Q: What does DFT (PBE) give for GeSiO4 [C2] (on the lattice of SnSiO4)?
A: The average nearest-neighbor distance is 1.689 angstrom and the Ge-site bond length averaged over the 4 nearest neighbours is 1.770 angstrom.

Task: estimate the DFT (PBEsol) result for Ga1 N3 Sc1 Y1 [P3m1, no. 156] (+2% [11-20] uniaxial strain, lateral dimensions fixed).
Answer: average nearest-neighbor distance 2.235 angstrom, shortest Ga nearest-neighbour distance 2.176 angstrom and distance from Ga to its farthest first-shell neighbor 2.258 angstrom

Task: estimate the DFT (PBEsol) result for ordered W₀.₂₅Mo₀.₇₅C [Imm2, no. 44] (+4.5% shear, axes [001] and [010]).
Answer: average nearest-neighbor distance 2.138 angstrom, shortest C nearest-neighbour distance 2.133 angstrom and distance from C to its farthest first-shell neighbor 2.243 angstrom

Task: estimate the DFT (PBE) result for Br1 Mn2 P1 [Cm, no. 8] (keeping the Mn₂PCl lattice).
Answer: average nearest-neighbor distance 2.367 angstrom and Br-site bond length averaged over the 3 nearest neighbours 2.585 angstrom

Q: What does DFT (PBEsol) give for Li2Cd2NP [R3m] (on the lattice of Li2Mg2NP)?
A: The average nearest-neighbor distance is 2.254 angstrom and the mean distance between the Cd site and its first-shell neighbors is 2.510 angstrom.

Q: What does DFT (PBEsol) give for alpha-CuInSe₂ (+2.4% [110] uniaxial strain, lateral dimensions fixed)?
A: The average nearest-neighbor distance is 2.467 angstrom, the shortest In nearest-neighbour distance is 2.631 angstrom and the distance from In to its farthest first-shell neighbor is 2.642 angstrom.

Task: estimate the r2SCAN meta-GGA result for a sheet of As1 Br1 W1 (both in-plane lattice constants changed by +1%).
Answer: average nearest-neighbor distance 2.588 angstrom, separation of the outermost nuclei along the surface normal 3.498 angstrom, shortest W nearest-neighbour distance 2.570 angstrom and distance from W to its farthest first-shell neighbor 2.623 angstrom

Task: estimate the DFT (PBE) result for ordered Sr₀.₅Ca₀.₅FeO₃ [P4/mmm, no. 123] ((100)-plane biaxial strain: +3%, cell clamped out of plane).
Answer: average nearest-neighbor distance 2.094 angstrom, shortest Ca nearest-neighbour distance 2.693 angstrom and distance from Ca to its farthest first-shell neighbor 2.747 angstrom

Q: What does DFT (PBEsol) give for YMnCo [Imma] (+2% biaxial strain in the (001) plane, other dimensions held)?
A: The average nearest-neighbor distance is 2.652 angstrom, the shortest Co nearest-neighbour distance is 2.533 angstrom and the distance from Co to its farthest first-shell neighbor is 3.038 angstrom.

Q: What does DFT (PBE) give for ordered Sc₀.₅In₀.₂₅Al₀.₂₅N [C2/m, no. 12] (+4.5% shear, axes [100] and [010])?
A: The average nearest-neighbor distance is 2.143 angstrom, the shortest Sc nearest-neighbour distance is 2.155 angstrom and the distance from Sc to its farthest first-shell neighbor is 2.333 angstrom.

Task: estimate the r2SCAN meta-GGA result for M'-LuTaO₄ [P2/c, no. 13] (+1.5% [010] uniaxial strain, lateral dimensions fixed).
Answer: average nearest-neighbor distance 1.974 angstrom, shortest Ta nearest-neighbour distance 1.877 angstrom and distance from Ta to its farthest first-shell neighbor 2.189 angstrom

Task: estimate the DFT (PBE) result for Al1 N2 Y1 [R-3m, no. 166] (keeping the ScAlN₂ lattice).
Answer: average nearest-neighbor distance 2.107 angstrom and Y-site bond length averaged over the 6 nearest neighbours 2.264 angstrom